Simulation summary

hydrogen-covered GaN(000-1), neutral Y atom on Ga's site, θ(H) = 3/4, in-plane cell area 1.05 nm²; r2SCAN+rVV10 (remark: includes a rearrangement of the surface); mean Y-host bond length, fourth atomic layer 2.32 angstrom